r2SCAN meta-GGA run on amorphous gallium-zinc oxide (2:1 Ga:Zn), Ga atom (bonded to 4 O; 2.84 Å from the defect) at an O vacancy (charge +2; the missing O was bonded to 3 Ga; nearest metals Ga at 2.1 Å, Ga at 2.1 Å, Ga at 2.6 Å, Ga at 2.8 Å and Zn at 2.9 Å) (remark: not checked against measurements; a learned potential made the glass; without the cell's charged background, about 0.2 eV higher per unit of positive charge; with the core hole its sign may differ) finished: initial-state ΔBE(Ga 1s) vs. the Ga mean in the defect-free film = -0.09 eV, initial-state ΔBE(Ga 1s) vs. the same atom without the defect = 0.01 eV
r2SCAN meta-GGA run on In-Ga-Zn oxide (amorphous, 2:3:1 metal atomic ratio), Ga atom (neighbours O at 1.81, 1.86, 1.86 and 1.90 Å; nearest metal Ga at 2.94 Å), undefected host, quenched structure no. 8 (remark: not checked against measurements; a learned potential made the glass) finished: initial-state ΔBE(Ga 1s) vs. the Ga mean in the defect-free film = 0.31 eV